{"formula": "GaCuPtMg", "sg": "#216", "xc": "PBEsol+SOC", "average volume per atom [Å³ per atom]": 14.3}
{"formula": "La2SbTe", "sg": "R-3m", "xc": "DFT (PBEsol)", "room-temperature resistivity [uOhm cm]": 20.6}